1. Li<sub>2</sub>GeO<sub>3</sub> (space group Cmc2<sub>1</sub>, no. 36), p-type transport: r2SCAN + SOC Seebeck coefficient S at T = 900 K and doping concentration 1e+18 cm⁻³ 886 μV K⁻¹, Seebeck coefficient S at T = 900 K and doping concentration 1e+19 cm⁻³ 688 μV K⁻¹, Seebeck coefficient S at T = 900 K and doping concentration 1e+20 cm⁻³ 489 μV K⁻¹, Seebeck coefficient S at T = 900 K and doping concentration 1e+21 cm⁻³ 291 μV K⁻¹
2. BaMg<sub>2</sub>Si<sub>2</sub>O<sub>7</sub> (space group C2/c, no. 15), p-type transport: r2SCAN + SOC (remark: The holes are so heavy that they may hop rather than move in bands, which the calculation assumes) Seebeck coefficient S at T = 900 K and doping concentration 1e+18 cm⁻³ 849 μV K⁻¹, Seebeck coefficient S at T = 900 K and doping concentration 1e+19 cm⁻³ 650 μV K⁻¹, Seebeck coefficient S at T = 900 K and doping concentration 1e+20 cm⁻³ 452 μV K⁻¹, Seebeck coefficient S at T = 900 K and doping concentration 1e+21 cm⁻³ 255 μV K⁻¹
3. LaVF<sub>5</sub> (space group C2/c, no. 15): r2SCAN+U and HSE06 highest longitudinal-optic (LO) polar mode frequency 591 cm^-1
4. MoMn<sub>2</sub>P<sub>12</sub> (space group C2/c, no. 15): r²SCAN Mo root mean square displacement (1D RMSD) at 0 K 0.030 angstrom, Mn root mean square displacement (1D RMSD) at 0 K 0.033 angstrom, P root mean square displacement (1D RMSD) at 0 K 0.043 angstrom
5. Sn(SeO<sub>3</sub>)<sub>2</sub> (space group P2<sub>1</sub>/c, no. 14), p-type transport: HSE06 + SOC maximum power factor per unit relaxation time (PF/τ) at room temperature 7.7 ×10¹⁰ W/(m K² s), maximum power factor per unit relaxation time (PF/τ) at 600 K 15 ×10¹⁰ W/(m K² s), maximum power factor per unit relaxation time (PF/τ) at 900 K 20 ×10¹⁰ W/(m K² s)
6. OsSi<sub>2</sub> (space group C2/m, no. 12), p-type transport: HSE06 + SOC Seebeck coefficient S at T = 900 K and doping concentration 1e+18 cm⁻³ 64 μV K⁻¹, Seebeck coefficient S at T = 900 K and doping concentration 1e+19 cm⁻³ 89 μV K⁻¹, Seebeck coefficient S at T = 900 K and doping concentration 1e+20 cm⁻³ 213 μV K⁻¹, Seebeck coefficient S at T = 900 K and doping concentration 1e+21 cm⁻³ 104 μV K⁻¹
7. AgAlTe<sub>2</sub> (space group I-42d, no. 122): r2SCAN and r2SCAN+rVV10 static dielectric constant κ 9.4
8. Ca<sub>2</sub>La<sub>2</sub>MgTi<sub>3</sub>O<sub>12</sub> (space group P1, no. 1): r²SCAN strongest infrared line wavenumber 115 cm^-1, integrated IR intensity (strongest peak) 4561 km/mol, sum of infrared (IR) band intensities 28921 km/mol, highest longitudinal-optic (LO) polar mode frequency 774 cm^-1
9. Ir<sub>4</sub>Si<sub>5</sub> (space group P2<sub>1</sub>/m, no. 11): r²SCAN pressure derivative of the highest mode frequency 2.4 cm-1/GPa, Grüneisen constant of the highest-frequency vibration 1.07, smallest Gruneisen parameter of phonon modes at 50 cm-1 and above 1.07, B<sub>0</sub> 218 GPa
10. Nb2O5 (space group P212121): r²SCAN frequency of the most intense Raman mode 715 cm^-1, Raman peak area percent (strongest line) 23, Raman efficiency of the strongest peak 670 ×10⁻⁹ per cm per sr, differential Raman cross section per unit volume summed over all lines 3000 ×10⁻⁹ per cm per sr, average electronic dielectric constant 4.55
11. CaSn (space group Cmcm, no. 63): r²SCAN pressure derivative of the highest mode frequency 7.9 cm-1/GPa, Grüneisen constant of the highest-frequency vibration 1.81, smallest Gruneisen parameter of phonon modes at 50 cm-1 and above 0.8, B<sub>0</sub> 42 GPa
12. Ba<sub>5</sub>(BO<sub>3</sub>)<sub>3</sub>Cl (space group C222<sub>1</sub>, no. 20): r²SCAN optical permittivity ε<sub>opt</sub> 3.09, lattice contribution to the permittivity ε<sub>latt</sub> 7.76, n 1.76, birefringence Δn 0.027, sub-bandgap reflectance 0.076, optical polarizability 30.4 Å³ per formula unit